Simulation summary

La₈GeTe₄S₃ (R3̄m), neutral tellurium self-interstitial, 32-atom supercell, referenced to the pure elements | DFT (PBEsol) | defect formation energy 1.39 eV
AuNiV₂ (P4/mmm), neutral vanadium-on-nickel antisite defect, 32-atom supercell, referenced to the pure elements | DFT (PBEsol) | defect formation energy 0.73 eV
Ni₄CeB (P6/mmm), neutral vacant boron site, 36-atom supercell, referenced to the pure elements | HSE06 hybrid DFT (remark: doubtful: it includes the strain energy of another functional's geometry) | defect formation energy 1.01 eV
Cu₄Hf₃Si₂ (P6̄2m), neutral vacant copper site (9-fold site), 27-atom supercell, referenced to the pure elements | SOGGA11 (remark: doubtful: it includes the strain energy of another functional's geometry) | defect formation energy 0.25 eV
Cd₂GeSe₄ (I4̄2m), neutral germanium-on-cadmium antisite defect, 35-atom supercell, referenced to the pure elements | r²SCAN+SOC (remark: doubtful: it includes the strain energy of another functional's geometry) | defect formation energy 1.94 eV
SnZnTi₆ (Pm3̄), neutral vacant zinc site, 32-atom supercell, referenced to the pure elements | DFT (PBEsol) | defect formation energy 3.39 eV
Ga₂CdSiO₆ (P3̄m1), neutral silicon-on-gallium antisite defect, 40-atom supercell, referenced to the pure elements | BLYP+D3 (remark: doubtful: it includes the strain energy of another functional's geometry) | defect formation energy -1.39 eV
Ti₄Si₂CN (P3̄m1), neutral vacant titanium site (next to 3 N), 32-atom supercell, referenced to the pure elements | r2SCAN meta-GGA (remark: doubtful) | defect formation energy 3.17 eV
Al₂NbHf₃C₂ (P3m1), neutral vacant hafnium site (site 3 of 3), 32-atom supercell, referenced to the pure elements | DFT (PBEsol) | defect formation energy 6.10 eV
Al₂NiPd₃Zr₂ (P3m1), neutral vacant aluminum site (next to 3 Ni and 3 Pd), 32-atom supercell, referenced to the pure elements | HSE06 hybrid DFT (remark: doubtful: it includes the strain energy of another functional's geometry) | defect formation energy 3.14 eV
LuHCl, neutral vacant chlorine site in a sheet, 24-atom supercell, referenced to the pure elements | r²SCAN+SOC | defect formation energy 4.42 eV
Mo₃TaSSe₇ (P3m1), neutral vacant molybdenum site (site 2 of 3), 36-atom supercell, referenced to the pure elements | HSE06+D3(BJ) (remark: doubtful: it includes the strain energy of another functional's geometry) | defect formation energy 6.64 eV